Simulation summary

r2SCAN+rVV10 predicts that the reaction O-H* + SiMe2(tBu)(NMe2) → O-SiMe2(tBu)* + HNMe2 (SiMe2(tBu)(NMe2) = (tert-butyl)(dimethylamino)dimethylsilane) on non-crystalline SiO$_2$ with 4.1 surface OH groups per square nanometer (1.45 nm² cell) (remark: one patch of a glass that a learned potential made; the slab has a lower form) has a Bader charge of the reacting O atom at the transition state of -1.60 e, a Bader charge of the reacting H atom at the transition state of 0.49 e, a Bader charge of the reacting Si atom at the transition state of 2.92 e and a Bader charge of the reacting N atom at the transition state of -1.33 e.